DFT results

compound; symmetry; functional; result; experiment
AuCu3-type LuGa3; -; PBEsol; "crystal density 9.03 g/cm³; electronic DOS g(E_F) 0.43 per eV per atom"; -
YIrO5; C2/c; r²SCAN; "crystal density 6.18 g/cm³; signed distance to the hull of all other phases (positive above) 135 meV per atom; cohesive energy (E_coh) 5.32 eV atom⁻¹; electronic DOS g(E_F) 0.43 per eV per atom"; -
ordered Ta1.5Nb1.5VIr4Ge4; P-4; r²SCAN; "crystal density 12.05 g/cm³; signed distance to the hull of all other phases (positive above) 8 meV per atom; cohesive energy (E_coh) 6.52 eV atom⁻¹"; -
Ca3(BO3)2; Pnnm; r²SCAN; "crystal density 2.90 g/cm³; signed distance to the hull of all other phases (positive above) 28 meV per atom; cohesive energy (E_coh) 6.36 eV atom⁻¹"; Ca3(BO3)2 (takedaite, R-3c): density = 3.1 g/cm³ (measured specific gravity)
ZnGa2GeN4; I-4; r²SCAN; "crystal density 6.08 g/cm³; signed distance to the hull of all other phases (positive above) 18 meV per atom; cohesive energy (E_coh) 4.22 eV atom⁻¹"; -
AlRhO3 (aluminum rhodium oxide); R3c; r²SCAN; "crystal density 6.18 g/cm³; signed distance to the hull of all other phases (positive above) 45 meV per atom; cohesive energy (E_coh) 5.59 eV atom⁻¹"; -
La4Al3I6 (lanthanum aluminum iodide); P-31m; r²SCAN; "crystal density 4.57 g/cm³; signed distance to the hull of all other phases (positive above) 14 meV per atom; cohesive energy (E_coh) 3.95 eV atom⁻¹; electronic DOS g(E_F) 0.25 per eV per atom"; -
ZrOS; P213; r²SCAN+rVV10; "crystal density 4.98 g/cm³; signed distance to the hull of all other phases (positive above) -46 meV per atom; cohesive energy (E_coh) 6.81 eV atom⁻¹"; density = 4.87 g/cm³ (cubic)